First-principles data

| Crystal | Space group | Method | Remark | ΔE_f [eV/atom] |
|---|---|---|---|---|
| Cd3Zn5S6Te2 | P3m1 | SevenNet-0+D3(BJ) (machine-learned potential) | - | -0.64 |
| Mg2AgAu3Hg10 | Cm | hybrid DFT (HSE06) | - | -0.07 |
| C2H12Tl2N2 | P21/c | r²SCAN+D3(BJ) | - | 0.10 |
| Co3CuNi4 | Cm | PET-OMat-S (machine-learned potential) | - | 0.04 |
| Y5BSe4 | I4/m | DFT (PBEsol) | - | -1.61 |
| TlRhCrO6 | P312 | SOGGA | - | -1.11 |
| K5AuO2Se | P4/mmm | DFT (PBEsol) | - | -1.10 |
| MnFe8Pd3 | Pmmm | DFT (r2SCAN) | - | -0.03 |
| MnIr7 | I4/mmm | DFT (r2SCAN) | - | -0.14 |
| GeIBr2 | C2/m | r²SCAN+D3(BJ) | - | -0.76 |
| NiCu2 | Cmcm | RPA@r²SCAN | - | -0.01 |
| Mg2Cd3S3Te2 | R3m | revTPSS | doubtful: it includes the strain energy of another functional's geometry | -0.73 |